Computed values

At the ωB97M-V/SMD//B3LYP-D4 level, the first transition state in the aqueous cleavage of the Si-N bond of Si(NHSiH3)(OSiH3)(OH)-NHSiH3 (a cluster model of silicon oxynitride) by HF2⁻ (3 further explicit waters, etchant at 1 mol/L, associative path; at this point: Si-F forms) shows a Si-N Wiberg bond order (bond to the leaving group) of 0.78, an intrinsic atomic orbital charge on the central Si of 1.81 e, an intrinsic atomic orbital charge on the leaving N of -1.18 e and a Si-F Wiberg bond order (forming bond) of 0.18.
According to r2SCAN, an O atom (bonded to 1 Ga and 2 Zn; 3.73 Å from the defect) at interstitial H (charge +1; as a hydroxyl; nearest metals Ga at 2.4 Å, Zn at 2.4 Å, In at 3.1 Å, Ga at 3.3 Å and Ga at 3.3 Å) in amorphous InGaZnO4 of low density (5.24 g/cm³) (remark: such values missed their lab check; a learned potential made the glass) has a quadrupole coupling C_Q of ¹⁷O of 3.84 MHz and a field-gradient asymmetry η of 0.36.
At the HSE06 level, O interstitial in amorphous In-Ga-Zn-O (In:Ga:Zn = 4:1:1) (at a site where it rests at charge 0 as a peroxide ion, with O bonded to Ga at 1.89 Å, In at 2.26 Å, and O bonded to Zn at 1.98 Å, In at 2.21 Å, Ga at 2.21 Å) (remark: a learned potential made the glass; not checked against measurements, and a related check on crystals missed; one site in one model; includes a lasting rearrangement of the glass) shows a transition level above valence band (0/-2) of 1.32 eV.
According to ωB97M-V/C-PCM//B3LYP-D4, the InCl2(H2O)-SbH2 + Br2 reaction in water (In–Sb bond oxidation, cluster model of InSb) (3 further explicit waters, etchant at 1 mol/L, one-step oxidation) (remark: this method missed its lab check; the change with temperature is unreliable; rough, as its top isn't a saddle; B3LYP-D4 and ωB97M-V disagree, so the saddle may be misplaced; the metal has fewer neighbors than in many solids, so may react far more easily than its film; the metal may hold too few waters; ωB97M-V's barriers on metals are below measured ones) has a log10 of the Eyring rate per bond in s⁻¹ (80 °C, 1 mol/L of etchant) of 3.0.
According to HSE06 + transition-state theory with a kT/h prefactor, an O vacancy near the interface of amorphous SiO2 on amorphous InGaZnO4 (model 2) (0.5 Å into the amorphous InGaZnO4 from interface 2, total charge +1, reaction: H in the O vacancy → the vacancy + H on a nearby anion) (remark: one path at one site in one model; may include a change elsewhere in the stack; not checked against measurements) has a log10 of the zero-point-corrected forward rate per second (at 125 °C) of 0.6, a log10 of the zero-point-corrected forward rate per second (at 400 °C) of 5.8, a log10 of the zero-point-corrected reverse rate per second (at 125 °C) of 9.5 and a log10 of the zero-point-corrected reverse rate per second (at 400 °C) of 11.1.
At the LAK + Boltzmann transport level, Si-terminated fluorite CoSi2(100) with one adsorbed Cl atom per cell (113 Å² surface cell) (remark: the same calculation in r2SCAN missed its lab check on pure metals; the bare face reconstructs in this cell) shows a diffuseness 1 - p of electron scattering (share of drift momentum lost, 0 if specular) of 0.675, an added resistivity times thickness per surface of a thick film of 10.99 μΩ cm nm, a diffuse-scattering cross-section per defect of 4.1 Å² and a rise in resistivity times thickness over the clean surface's, scaled to one defect per nm² of 0.67 μΩ cm nm.
At the ωB97M-V//ωB97X-D3(BJ) level, gas-phase fragmentation of the HfCl(NH3)⁻ anion to Cl⁻ and neutral Hf(NH3) (remark: not checked against measurements; a ground state's spin is unsure; more diffuse functions might bind the anion more) shows a dissociation energy at 0 K of 2.13 eV.
According to HSE06 ΔSCF on r²SCAN+rVV10 geometries, an O atom (bonded to 2 O) of intact adsorbed O3 on a-Si3N4 with 4.3 NH2/nm² and 4.3 NH/nm² (coverage 0.86 per nm²) (remark: not checked against measurements; one small patch, and a learned potential made the glass; the surface is metastable, as it has a lower form; at best metastable, as a reacted form is lower; less sure, as electrons probably drifted into a level that the hole pulls down) has a core-level O 1s binding-energy shift (relative to O bonded to 2 O in gaseous O3) of -9.39 eV.
According to r²SCAN+rVV10, the etch step (*O)2Si(OH)2 + HF(g) + HF(g) → (*O)2SiF(OH) + HF(g) + H2O(g) (HF replacing OH, with a second HF as the proton's relay) on α-quartz SiO2(0001) with a geminal silanol density of 9.7 × 10^14 OH/cm² (1.44 nm² cell) has a zero-point correction to the activation barrier (from the adsorbed state) of -0.02 eV, a zero-point correction to the transition-state energy (relative to the separated reactants) of 0.13 eV, a zero-point correction to the co-adsorption energy of both molecules before reaction of 0.14 eV and a zero-point correction to the reaction energy (from the separated reactants to the separated products) of 0.00 eV.
At the PBE0-D3(BJ) level, the gas-phase reaction CoCp(CO)(NCMe) → CoCp(NCMe) + CO (NCMe: acetonitrile) (remark: a ground state's spin is unsure) shows a Co-C distance to the leaving ligand in the reactant of 1.718 Å, a total Wiberg-Mayer bond order to the leaving ligand of 1.06, a relaxed force constant of the bond that breaks of 350 N/m, a Bader charge on the leaving ligand in the reactant of -0.26 e and an electronic dissociation energy to unrelaxed fragments of 143 kJ/mol.
At the PBE0-D3(BJ) level, the gas-phase reaction SbEt3 + NH3 → SbEt2(NH2) + C2H6 (remark: not checked against measurements; the barrier from the reactants' complex may be much higher) shows an activation enthalpy at 298 K (one step, from separated reactants) of 186.9 kJ/mol and an activation entropy at 298 K and 1 bar (one step, from separated reactants) of -145 J/(mol K).
According to ωB97M-V/C-PCM//B3LYP-D4, Si–Si oxidation by ClO⁻(aq) in silicon modeled as the Si(SiH3)F2-SiH3 cluster (3 further explicit waters, etchant at 1 mol/L, multistep oxidation) (remark: this method missed its lab check; the change with temperature is unreliable; rough, as its top isn't a saddle) has a log10 of the Eyring rate per bond in s⁻¹ (80 °C, 1 mol/L of etchant) of 6.2.
According to scalar-relativistic ωB97M-V, an isolated system of one neutral silicon atom and one neutral phosphorus atom (lowest electronic state found, head-on collision, by centre-of-mass energy) (remark: not checked against measurements) has a distance of closest approach (at 1 eV) of 1.549 Å, a distance of closest approach (at 3 eV) of 1.491 Å, a distance of closest approach (at 10 eV) of 1.357 Å, a distance of closest approach (at 30 eV) of 1.153 Å, a distance of closest approach (at 100 eV) of 0.855 Å and a distance of closest approach (at 300 eV) of 0.615 Å.
At the HSE06 level, the nitrogen–hydrogen complex (N_O–H_i) in baddeleyite-type HfO2 (on the O site with 3 Hf neighbours at a mean 2.08 Å, net spin 1 μB at charge +3 and 0 μB at charge +2, in a metastable form at charge +3) (remark: it has rearranged away from the named sites; one charge is never the lowest (negative U); the pair isn't bound at some charges; such energies were too low in their lab check) shows a vertical emission energy if radiative (electron capture at charge +3) of 3.72 eV.
According to HISS, amorphous indium zinc oxide (1:5 In:Zn) with one O replaced by N (at an O site originally bonded to Zn at 1.90 Å, Zn at 1.91 Å, Zn at 1.92 Å, In at 2.30 Å) (remark: a learned potential made the glass; not checked against measurements, and a related check on crystals missed; one site in one model; may include the glass's own relaxation) has a transition level below conduction band (+1/-1) of 1.30 eV and a transition level above valence band (+1/-1) of 1.62 eV.
According to BEEF-vdW on rescaled rev-vdW-DF2 geometries, a single W-for-Ta substitution 4.2 Å under the terminating Si plane of TaSi2(10-12) (remark: the same calculation in rev-vdW-DF2 missed its lab check on pure metals) has a substitution energy (W taken from solid W, Ta returned to solid Ta) of 0.58 eV.
At the DD-PBE0 on HSE06 geometries level, the boron–hydrogen complex (B_C–H_i) in 4H-SiC (4H polytype, charge -1, spin 1/2, on the quasi-cubic site of C, about Cs symmetry, nucleus: C with 4 Si at 1.87 to 1.89 Å, 3.4 Å from the atom with the most spin, mean of 2 alike) (remark: this charge is never the stable one) shows an isotropic ¹³C hyperfine coupling a of 35.6 MHz, an axial ¹³C hyperfine coupling b (A∥ = a + 2b) of 0.38 MHz and a net spin on the atom (in its Voronoi cell) of 0.008 electrons.
At the PBEsol on rescaled r²SCAN geometries level, an isolated 1.69 nm thick (111) slab of AlPt in #198 (24 atomic layers, unlike faces with the top one Pt-terminated and cut 0.87 Å above the next Al layer, 300 K, current along [1-21]) (remark: not checked against measurements) shows a ballistic conductance per width of 4.22 G₀/nm, a ballistic conductance per cross-sectional area of 0.194 ×10¹⁵ S/m², a ratio to the bulk's ballistic conductance per area of 0.937 and a ratio to the bulk's conductivity (at the same constant relaxation time) of 0.486.
At the PBEsol level, the polar Pca2₁ phase of ZrO2 with 6.25 cat.% Nb and N on 3.12% of anion sites (stress-free, one quasi-random Zr30Nb2O62N2 cell) (remark: not checked against measurements) shows a mean optical permittivity of 5.75.
At the PBE0-D3(BJ)//ωB97X-D3(BJ) level, the gas-phase dissociative electron attachment e⁻ + Pt(CO)2(PF3) → Pt(CO)(PF3)⁻ + CO (remark: not checked against measurements) shows a thermochemical threshold energy at 0 K of 0.22 eV.
According to transition-state theory on r²SCAN+rVV10, the reaction O-H* + Hf(OiPr)4 → O-Hf(OiPr)3* + iPrOH (Hf(OiPr)4 = tetraisopropoxohafnium) on Cu2O(100) with a bridging OH density of 5.6 nm⁻², as a model of the native oxide on Cu (1.43 nm² cell, gas at 10 Pa) (remark: not checked against measurements) has a Arrhenius activation energy of desorption of the gaseous product (250 °C) of 0.69 eV, a log10 of the prefactor of desorption of the gaseous product in s⁻¹ (250 °C) of 18.1 and a log10 of the rate constant of desorption of the gaseous product in s⁻¹ (250 °C) of 11.4.
According to transition-state theory on ωB97M-V//r²SCAN+rVV10, the reaction O-[C4H12NSi]* + AlMe3 → O-AlMe2* + [C4H12NSi]Me (AlMe3 = trimethylaluminium) at a full inhibitor layer of bis(dimethylamino)dimethylsilane (bound by SiMe2(NMe2)2 + H* → SiC4H12N* + C2H7N; 1.8 per nm²), less one molecule per cell, on amorphous Al2O3 surface with an OH density of 7.2 nm⁻² (1.11 nm² cell, gas at 10 Pa) (remark: not checked against measurements; from a constrained structure, not a true saddle; one patch of a glass that a learned potential made; other bonds change too; the slab has a lower form; with estimated vibrations) has a log10 of the net rate per site in s⁻¹, ignoring competing reactions (150 °C) of -3.0, a log10 of the net rate per site in s⁻¹, ignoring competing reactions (250 °C) of 0.0 and a log10 of the net rate per site in s⁻¹, ignoring competing reactions (350 °C) of 1.0.
At the RPBE-D3//r²SCAN+rVV10 level, atomic H adsorbed on bare anatase TiO2(101) (coverage 0.86 per nm²) (remark: not checked against measurements; a self-trapped state could be lower; the gap nearly closes, so it's sensitive to the cell and method) shows an adsorption energy (negative if bound) of -2.28 eV and an adsorption energy (against half a free H2 molecule) of 0.01 eV.
At the r2SCAN level, the Σ7 (321)[-111] symmetric tilt grain boundary in rock-salt ZrN (remark: not checked against measurements) shows a grain boundary energy of 2.293 J/m² and an excess volume per area of 0.49 Å.